Calculated properties

crystal; space group; system; theory; remark; electron effective mass m* [m₀]; experiment
NaBaZrBiO6; P42/mmc; -; GGA-PBE; doubtful; 0.33; -
B2NP; P3m1; -; r²SCAN; -; 0.41; -
cubic perovskite barium zirconium oxide; -; under uniaxial strain of +2.4% in the [111] direction; DFT-LDA; -; 0.47; -
SiO2; P6222; -1.5% uniaxial strain along [1-100]; GGA-PBE; -; 0.65; SiO2 (amorphous): electron mass 0.5 m_e (film, tunnelling effective mass, thermally grown thin oxide, Fowler-Nordheim tunnelling)
GaAl2AsSb2; Pm; -; GGA-PBE; -; 0.05; -
CsNaSeO4; P-3m1; -; optB88-vdW; -; 0.51; -
LaLuTa2O8; P2; -; GGA-PBEsol; -; 1.99; -
Sr2ZrPbO6; C2/m; -; r²SCAN+rVV10; -; 0.38; -
CuAu-ordered GaAlN2; P-4m2; -; DFT-LDA; -; 0.26; -
B3 zinc monoxide; -; ε_biax = -1.5% in the (111) plane; DFT-LDA; -; 0.13; unstrained ZnO (P63mc): electron mass 0.26 m_e (average over directions if wurtzite)
ordered Hf0.5Ti0.5O2; C2/m; ε_biax = +1.5% in the (001) plane; r²SCAN; -; 2.45; -
HfGeTa2O8; Pmm2; -; optB88-vdW; -; 0.78; -